{"compound": "MnPd10", "space_group": "C2/m", "system": "(001) surface, 5.9 Å film", "method": "GAM", "density of states within about 0.2 eV of the Fermi level [states/eV per atom]": 1.403, "spin polarisation near the Fermi level [%]": -9.07, "largest spin moment on one atom [μB]": 4.079}